α-cristobalite SiO2(101) surface with 4.9 single silanol groups per nm², band of the antisymmetric C-H stretch of CH3 bonded to N (the lower in wavenumber of 2 such; 5 modes per cell) at the reacting site after the step B-O-H* + Hf(NMe2)4 → B-O-Hf(NMe2)3* + HNMe2 (earlier: BCl3 binds at O-H and loses Cl as HCl, then H2O replaces the grafted group's Cl with OH, releasing HCl (twice)), 1.6 nm² cell | r2SCAN+rVV10 (remark: such values missed their lab check in r2SCAN+rVV10; the product may have lower forms) | position of the band's lowest-lying mode in the harmonic approximation: 2959 cm^-1 | harmonic vibrational frequency of the band's highest mode: 3002 cm^-1
polar Pca2₁ phase of Hf0.5Zr0.5O2 with 3.12 cat.% Ba and compensating vacancies on 1.56% of O sites, (001) film at -3% biaxial strain, one quasi-random Zr16Hf15BaO63 cell, uniform polarization reversal with the polar and spacer layers swapping roles | r²SCAN (remark: not checked against measurements) | ferroelectric switching energy barrier: 83.7 meV per formula unit | energy difference between the reversed and initial states at fixed dopant positions: 40.8 meV per formula unit | ferroelectric polarization Ps along c, half of the total reversal 2P_s: 56.9 μC/cm2
Ge4Se3S (space group P-1), O on Se's site, an ordered alloy, on the 2i site with 3 Ge neighbours at a mean 2.56 Å | HSE06 (remark: a charge may not be stable) | charge-state transition level (0/-2) referenced to the VBM: 1.42 eV | charge-state transition level (0/-2) under the CBM: 0.05 eV
amorphous In-Ga oxide (In:Ga = 2:1), O atom (bonded to 3 In and 1 Ga; 3.88 Å from the defect) at interstitial H (charge -1; as a hydroxyl; nearest metals Ga at 2.3 Å, In at 2.4 Å, In at 2.5 Å, In at 2.7 Å and In at 2.8 Å) | r²SCAN (remark: not checked against measurements; a learned potential made the glass; it may ionize in a larger cell; metals trap two of the electrons, and in HSE06 such forms are almost never as stable as charge +1; without the cell's charged background, about 0.2 eV higher per unit of positive charge; with the core hole its sign may differ) | initial-state O 1s binding energy relative to the average for oxygen in the defect-free film: -0.11 eV | ΔEB(O 1s, initial state) with respect to the same site in the defect-free cell: 0.03 eV
bixbyite In2O3 (space group Ia-3), Re on In's site, on the In site with 6 O neighbours at a mean 2.19 Å, net spin 0 μB at charge +4 and 1 μB at charge +3 | HSE06 (remark: such energies were too low in their lab check) | vertical transition energy for radiative electron capture, initial charge state +4: 1.11 eV
amorphous Ga-Zn oxide (Ga:Zn = 1:2), O atom (bonded to 2 Ga and 1 Zn; 2.85 Å from the defect) at an O vacancy with one H 4.0 Å away (charge -1; as H on metal; the missing O was bonded to 1 Ga and 2 Zn; the metals nearest to the vacant site are Zn at 1.4 Å, Zn at 1.7 Å, Ga at 2.1 Å, Ga at 3.1 Å and Zn at 3.2 Å) | LAK on r2SCAN geometries (remark: such values missed their lab check; a learned potential made the glass; metals trap two of the electrons, and in HSE06 such forms are almost never as stable as charge +1) | nuclear quadrupole coupling constant C_Q of ¹⁷O: 4.21 MHz
(2×1)-reconstructed Si(100) surface with each dimer atom capped by one Cl, surface Si atom (bonded to 3 Si, and to F of the adsorbate; 2.0 Å below the adsorbate-free surface's top heavy atom) beside reacted TaF5 (turned into ClF5Ta (with Cl from the slab, on Si)), coverage 0.85 per nm² | HSE06 ΔSCF on r2SCAN+rVV10 geometries (remark: its lab check passed, but had no case like this; other products may be lower) | Si 2p3/2 BE (vs. E_vac of the adsorbate-free surface, one-point calibration to experiment): 106.57 eV | Si 2p3/2 relative binding energy (substrate line set to zero): 1.50 eV
Nb-Al compound Nb3Al (space group Pm-3n), suspended 0.83 nm diameter [100]-oriented nanowire, 16 atoms per repeat, as Al4Nb12 | PBEsol on rescaled r2SCAN geometries (remark: not checked against measurements) | energy ΔE above the bulk crystalline phase (T = 0 K): 1.315 eV per atom | energy relative to bulk, normalised to the nominal surface area (T = 0 K): 2.52 J m⁻²
wurtzite GaN (space group P63mc), Mn on Ga's site next to interstitial H, charge 0, spin 5/2, about C3v symmetry, nucleus: Ga with 4 N at 1.90 to 1.96 Å, 3.28 Å from the atom with the most spin, mean of 6 alike | DD-PBE0 on HSE06 geometries (remark: the isotropic part lacks core polarization) | A_iso(⁶⁹Ga): 15.2 MHz | ⁶⁹Ga anisotropic hyperfine parameter b (A∥ = a + 2b): 0.87 MHz
aqueous TaO(OH)2-OTaO(OH)2 + HF reaction (Ta–O cleavage, Ta2O5 cluster model), 2 further explicit waters, etchant at 1 mol/L, a path on which the metal first binds the new group | ωB97M-V/SMD//B3LYP-D4 (remark: this method missed its lab check; includes the metal's uptake of water; the metal may hold too few waters; forms with a further bridge, which can be much lower, were left out) | free energy of the pre-reaction complex with respect to the isolated reactants at 25 °C: -36.0 kJ/mol | free energy at 25 °C of the intermediate with the bond unbroken and a new non-aqua ligand on the metal centre, relative to the isolated reactants: -99.1 kJ/mol | Gibbs free energy of the product complex relative to the separated reactants at 25 °C: -54.9 kJ/mol
GaAlAs2 (P-4m2) containing 1.4×10²¹ Si atoms/cm³ in place of 12.5% of the Al atoms, ordered alloy, periodic array of neutral dopants, at the undoped r2SCAN lattice, no spin-orbit coupling | LAK on r2SCAN geometries (remark: not checked against measurements) | Γ-valley offset from the conduction band edge in the undoped material: 0.142 eV | dopant-induced change in the offset of the zone-center conduction valley from the band edge: -0.036 eV | energy of the electron valley a fraction 0.94 from Γ toward M, referenced to the CBM, undoped host: 0.247 eV | change on doping in the energy of the conduction valley at 0.94 of the way from Γ to M relative to the band edge: 0.001 eV
rutile (TiO2), Tc dopant on a Ti site (Tc_Ti), charge +2, spin 1/2, about C2 symmetry, nucleus: Tc with 6 O at 1.74 to 2.12 Å, part of the defect and with the most spin | HSE06 (remark: transition-metal guests' couplings missed their lab check; the orbital term is left out, and may be large) | ⁹⁹Tc dipolar hyperfine constant b (A∥ = a + 2b): -141 MHz
a-In–Ga–Zn–O with cation ratio In:Ga:Zn = 2:1:3, In atom (bonded to 6 O; 2.60 Å from the defect) at interstitial H (charge -1; as a hydroxyl; nearest metals Zn at 2.4 Å, Ga at 2.4 Å, In at 2.6 Å, In at 2.8 Å and Zn at 3.0 Å) | r²SCAN (remark: such values missed their lab check, which had only other elements; a learned potential made the glass; metals trap two of the electrons, and in HSE06 such forms are almost never as stable as charge +1) | ¹¹⁵In quadrupolar coupling constant C_Q: -168 MHz | asymmetry parameter η of the electric field gradient tensor: 0.84
added sulfur atom in amorphous Ti37Al27C36, mean over cells, no tunneling | PBEsol + harmonic transition-state theory on rescaled r2SCAN geometries and vibrations (remark: not checked against measurements; a site's energy may be too low, if the glass itself settled; a cell of the glass isn't fully settled; the settled glass's own saddles weren't calculated, which makes the barrier unsure; a most stable site has a host atom moved to another place, and a lower one may have been missed; mostly host atoms move at a saddle, so the prefactor is poor; the glass itself settled at a site, which makes this unsure; for H in metallic glasses such barriers are mostly above the measured ones; a learned potential made the glass; may be off by several orders of magnitude) | log₁₀[D(25 °C)/(m²/s)]: -42.7 | log₁₀[D(100 °C)/(m²/s)]: -35.4 | log₁₀[D(400 °C)/(m²/s)]: -22.6
gas-phase formation of AlHF2 and CH4 from AlH(CH3)F and HF by protonolysis | ωB97X-D3(BJ) | ΔSr(T = 298 K, P = 1 bar): -15.9 J/(mol K) | ΣZPE(products) − ΣZPE(reactants): 6.8 kJ/mol
β-ZrF4(100) decorated with a single ZrF4 unit, reaction Zr* + F* + H2O(g) → Zr(OH)* + HF(g) at the added Zr atom (originally bonded to 6 F), 1.54 nm² cell | HSE06-D3(BJ)//r2SCAN+rVV10 (remark: not checked against measurements) | reaction energy for uptake of the ligand: 0.33 eV
amorphous indium zinc oxide with an atomic In:Zn ratio of 1:5, Zn atom (with a share of the trapped electrons; neighbours O at 1.87 and 2.00 Å; nearest metal Zn at 2.35 Å; 1.99 Å from the defect) at an O vacancy holding one H (charge -1; as H on metal; the missing O was bonded to 1 In and 3 Zn; nearest metals Zn at 1.9 Å, Zn at 2.0 Å, Zn at 2.1 Å, In at 2.6 Å and Zn at 3.1 Å) | r2SCAN ΔSCF (remark: not checked against measurements; a learned potential made the glass; metals trap two of the electrons, and in HSE06 such forms are almost never as stable as charge +1; without the cell's charged background, about 0.2 eV higher per unit of positive charge) | Zn 2p core-level binding energy shift relative to the Zn average in the defect-free film: 0.51 eV
inverse spinel zinc orthostannate (space group P4<sub>1</sub>22, no. 91), Re at the Sn position | r²SCAN | nearest-neighbor Re-O distance (charge state 0): 2.01 angstrom | Re displacement from the ideal lattice site, charge state 0: 0.03 angstrom
elementary step AlBr3* → AlBr2* + Br* on D0₂₃-type ZrAl3(110) with Al termination | rev-vdW-DF2 (remark: this method missed its lab check) | activation barrier relative to the adsorbed reactant: 0.02 eV | transition-state level on the energy profile, with the gas-phase reactant as zero: -2.36 eV
reactant complex of the gas-phase ligand exchange B(CH3)3 + Si(CH3)3(N(CH3)2) → B(CH3)2(N(CH3)2) + Si(CH3)4, singlet | ωB97M-V//ωB97X-D3(BJ) (remark: not checked against measurements) | enthalpy change from the free reactants at 298 K: -43.6 kJ/mol
m-HfO2, Nb–In complex (Nb_Hf–In_Hf), net spin 0 μB at charge 0 and 1 μB at charge -1 | HISS (remark: such values missed their lab check) | emission linewidth at 0 K for electron capture by the 0 charge state: 0.61 eV
ScAl (space group Pm-3m), Sb on Sc's site | r²SCAN | QTAIM atomic charge q(Sb): -1.21 e | local magnetic moment on Sb: 0 μ_B | relaxation volume ΔV_rel: 5.0 Å³ | shortest Sb-Al interatomic distance: 3.04 angstrom | shortest Sb-Sc interatomic distance: 3.10 angstrom
Mg substituting for Al at the (112)[1-10] symmetric tilt grain boundary in θ-CuAl2, 1.21 solute atoms per nm² | RPBE (remark: not checked against measurements; may include another fault beside the boundary; a lower structure may exist) | segregation energy at the most favourable site relative to the corresponding bulk CuAl2 site, negative if bound: -0.36 eV
SiH3Cl(ads) → SiH3(ads) + Cl(ads) on Si-terminated NbSi2(10-12), CH3-precovered at 7.8 nm⁻², 1.53 nm² cell | rev-vdW-DF2 (remark: the barrier may be too high, as the path starts above the reactants' lowest state; the surface itself rearranges; the layer rearranges into a higher form than its reference, and a lower one may exist; may include a further rebuilding of the surface; the barrier may be too low, as DFT didn't follow the whole path) | breaking Si-Cl bond distance at the TS: 2.69 angstrom | magnitude of the imaginary vibrational wavenumber at the saddle point, slab kept rigid: 50 cm^-1 | net QTAIM charge on the adsorbate in the transition state: -0.97 e | zero-point energy correction to the forward activation energy: -0.03 eV
Rh in place of one Si atom in the top plane of the Si-terminated C49-TiSi2(021) surface, axes a < c < b, Rh relaxes off the site | rev-vdW-DF2 (remark: this method missed its lab check on pure metals; the real surface would probably be partly covered by its own adatoms; not fully relaxed) | formation energy of substitutional Rh on the Si site (referenced to the elemental solids): 0.32 eV | E_segr from a like site at 5.4 Å depth to this site (negative if exothermic): -0.38 eV
cyclo[C(CH3)(O)CHCHCHCH]_ads → cyclo[C(CH3)(O)CHCCHCH]_ads + H_ads at the rhodium (100) surface | RPBE//rev-vdW-DF2 (remark: not checked against measurements) | ΔE of reaction with adsorbates at infinite separation: 0.58 eV
a-In–Ga–Zn–O with cation ratio In:Ga:Zn = 3:1:1, In atom (bonded to 5 O and 1 H; to 5 O without the defect; 2.11 Å from the defect) at interstitial H (charge -1; as H on metal; nearest metals Zn at 1.9 Å, In at 1.9 Å, In at 2.1 Å, In at 3.1 Å and In at 3.2 Å) | LAK on r2SCAN geometries (remark: such values missed their lab check, which had only other elements; a learned potential made the glass; usually not the lowest form at this charge; includes a lasting rearrangement of the glass) | ¹¹⁵In quadrupolar coupling constant C_Q: -85 MHz
MoSi2 (space group I4/mmm), cleavage through a sheet of interstitial C in the (001) plane, C11b structure, 2.44 C per nm² or 1 per 4 primitive cells of the plane, neutral cell, cut between atomic planes 1.33 Å apart, with Si outermost on both sides | RPBE on rescaled r2SCAN geometries (remark: not checked against measurements) | E_seg per C atom (bulk → relaxed cleavage surface, negative values weaken cohesion): -3.63 eV | relative shift of the relaxed separation work from the pure-crystal value: -32.1 % | Griffith work of fracture after relaxation (both fracture surfaces together): 2.95 J m⁻²
Mo(110) + 0.5 ML O (3-fold hollow, 2×1), one impact of a neutral 25 eV Xe atom, incident along the normal, aimed at a point 0.1 Å from the highest Mo atom, on a line that passes 1.77 Å from O 1.1 Å above the top and 1.78 Å from O 1.1 Å above the top, slab at 0 K, at the moment of the greatest force on the projectile | r²SCAN (remark: not checked against measurements; one trajectory, not a mean) | E_pot − E_pot(slab at rest, projectile at ∞): 13.00 eV
pristine (0001) facet of hexagonal-phase La2O3, surface O atom (bonded to 3 La, and to N of the adsorbate; 0.6 Å above the adsorbate-free surface's top heavy atom) beside reacted NF3 (split into NO (with O from the slab, on La and O) and 3 × F (on La)), coverage 0.83 per nm² | PBEsol ΔSCF on r2SCAN+rVV10 geometries (remark: its lab check passed, but had no case like this; other products may be lower; a little less sure, as it converged slowly) | O 1s BE (vs. E_vac of the adsorbate-free surface, one-point calibration to experiment): 536.89 eV
interstitial O near SiO2 on Si-strained Si0.75Ge0.25(001), 1.7 Å into the Si0.75Ge0.25 from interface 1, bonded to 3 Si at charge +2, bonded to 2 Si at charge 0, Fermi level at the VBM of Si0.75Ge0.25, against O2 molecules | HSE06 (remark: one site in one model; not checked against measurements) | ΔHf (q = +2): -3.11 eV | ΔHf (q = 0): -4.29 eV
α-Al2O3 (space group R-3c), La–F complex (La_Al–F_O), charge 0, spin 1/2, about C1 symmetry, nucleus: O with 4 Al at 1.87 to 2.01 Å, 1.9 Å from the atom with the most spin | HSE06 (remark: this charge is never the stable one) | atomic p spin population ρp (PAW sphere): 0.021 electrons